Computed values

| Crystal | Symmetry | Case | Functional | Result |
|---|---|---|---|---|
| fluorite-type titanium hydride | - | at 6 GPa | SCAN | N(E) within ~0.2 eV of EF 0.523 states/eV per atom; average band velocity magnitude at EF 2.043 10⁵ m/s |
| ThCr2Si2-type YIr2Si2 | - | - | DFT (PBEsol) | N(E) within ~0.2 eV of EF 0.341 states/eV per atom; intraband plasma frequency ωp (isotropic average) 4.435 eV; basal-plane Drude plasma energy ħω_p 3.821 eV; unscreened plasma frequency along c 5.459 eV; direction-averaged resistivity scaling figure of merit (ρ0λ) 16.09 10⁻¹⁶ Ω m²; product of resistivity and electron mean free path in the ab plane 20.43 10⁻¹⁶ Ω m² |
| Nb3Ag | Cmmm | at the lattice parameters of Mo3Ag | r2SCAN meta-GGA | N(E) within ~0.2 eV of EF 0.656 states/eV per atom; average band velocity magnitude at EF 4.978 10⁵ m/s; intraband plasma frequency ωp (isotropic average) 6.282 eV; direction-averaged resistivity scaling figure of merit (ρ0λ) 8.468 10⁻¹⁶ Ω m² |